B2 YAu by DFT (r2SCAN) → bulk modulus 95 GPa
YZr2In [Cmcm, #63] by DFT (r2SCAN) → volume 26.0 Å³ per atom
LaBi3Te6 [P21/m] by G0W0 with spin-orbit coupling → theoretical band gap 0.44 eV
Ca12PtV7O32 [P1, #1] by DFT (r2SCAN) → bulk modulus 84 GPa
gamma′-Ni3Al by DFT (r2SCAN) → density 7.69 g/cm³, energy above competing phases -34 meV/atom, cohesive energy 4.81 eV/atom, states at Fermi level 0.51 per eV per atom [experiment: density = 7.4 g/cm³ (L12), cohesive energy = 4.62 eV per atom (L1_2)]
Ru2WSi [P4/mmm, #123], (102) slab by DFT (r2SCAN) → surface energy 2.49 J/m²
Zn4O3S [I-42m, #121] by hybrid DFT (HSE06) → theoretical band gap 2.35 eV
Ti5VC4 [C2/m, #12] by DFT (r2SCAN) → density 4.80 g/cm³, energy above competing phases 108 meV/atom, cohesive energy 6.61 eV/atom, states at Fermi level 0.66 per eV per atom